* melt-quenched amorphous InGaZnO4 (quench rate 3 K/ps), hydroxyl's O at interstitial H (charge +1): HSE06 ΔSCF on r²SCAN geometries (remark: a learned potential made the glass; without the cell's charged background, about 0.2 eV higher per unit of positive charge; some sites include a lasting rearrangement of the glass) ΔEB(O 1s) relative to the O average in the defect-free film (mean of 26 sites) 1.28 eV, minimum ΔEB(O 1s) over 26 sites, referenced to the mean for O in the defect-free film 0.75 eV, Eb(O 1s, highest of 26 sites) − Eb(O 1s, defect-free film mean) 1.85 eV, O 1s XPS binding energy shift from the oxygen average of the defect-free film, mean of the 4 sites coordinated to 2 In and 1 Zn 1.55 eV, O 1s XPS binding energy shift from the oxygen average of the defect-free film, mean of the 3 sites coordinated to 1 In and 1 Ga 1.18 eV, O 1s ⟨ΔEb⟩ over the 3 sites with bonds to 1 In, 1 Ga and 1 Zn (zero at the mean O binding energy of the film without defects) 1.15 eV